DFT results

hexagonal lanthanum oxide [No. 164], N(O)–Al(La) complex, charge 0, spin 1/2, on the O site with 6 La at a mean 2.73 Å, about Cs symmetry, nucleus: La with 6 O at 2.36 to 2.85 Å and 1 N at 2.75 Å, 2.75 Å from the atom with the most spin, mean of 2 alike | r2SCAN on HSE06 geometries (remark: this charge is never the stable one; the isotropic part lacks core polarization) | ¹³⁹La Fermi contact hyperfine coupling -18.5 MHz | lanthanum-139 axial hyperfine parameter b (with A∥ = a + 2b) -1.67 MHz
zirconium silicate [No. 141], La(Zr), charge +1, spin 1, about C1 symmetry, nucleus: La with 8 O at 2.30 to 2.60 Å, part of the defect, 4.86 Å from the atom with the most spin | DD-PBE0 on HSE06 geometries (remark: the defect's images may have set the spin's place; the isotropic part lacks core polarization) | ¹³⁹La Fermi contact hyperfine coupling -2.53 MHz | lanthanum-139 axial hyperfine parameter b (with A∥ = a + 2b) 8.59 MHz
HZO [No. 7], H(i)–La(Zr) complex, polar orthorhombic phase, Hf and Zr in alternate (001) planes, charge -1, spin 1/2, about C1 symmetry, nucleus: La with 8 O at 2.21 to 2.93 Å and 1 H at 2.94 Å, part of the defect, 4.03 Å from the atom with the most spin | r2SCAN on HSE06 geometries (remark: hardly checked against measurements for such a metal; this charge is never the stable one; the isotropic part lacks core polarization) | ¹³⁹La Fermi contact hyperfine coupling -1.51 MHz | lanthanum-139 axial hyperfine parameter b (with A∥ = a + 2b) 0.17 MHz
HfSiO4 [I41/amd], F on O's site next to La on Hf's site, charge -1, spin 1/2, about Cs symmetry, nucleus: La with 7 O at 2.31 to 2.46 Å and 1 F at 2.42 Å, part of the defect, 4.18 Å from the atom with the most spin | HSE06 (remark: this charge is never the stable one; the isotropic part lacks core polarization) | ¹³⁹La Fermi contact hyperfine coupling 0.20 MHz | lanthanum-139 axial hyperfine parameter b (with A∥ = a + 2b) 0.05 MHz
monoclinic hafnium oxide [No. 14], Cu(i)–La(Hf) complex, charge -1, spin 1/2, about C1 symmetry, nucleus: La with 7 O at 2.24 to 2.46 Å, part of the defect, 3.05 Å from the atom with the most spin | PBEsol on HSE06 geometries (remark: hardly checked against measurements for such a metal; this charge is never the stable one; the isotropic part lacks core polarization) | ¹³⁹La Fermi contact hyperfine coupling -3.52 MHz | lanthanum-139 axial hyperfine parameter b (with A∥ = a + 2b) 0.31 MHz
baddeleyite (zirconia), Y(Zr)–La(Zr) complex, charge -1, spin 1/2, about C1 symmetry, nucleus: La with 7 O at 2.26 to 2.45 Å, part of the defect, 2.31 Å from the atom with the most spin | PBEsol on HSE06 geometries (remark: this charge is never the stable one; the isotropic part lacks core polarization) | ¹³⁹La Fermi contact hyperfine coupling 118 MHz | lanthanum-139 axial hyperfine parameter b (with A∥ = a + 2b) 56.5 MHz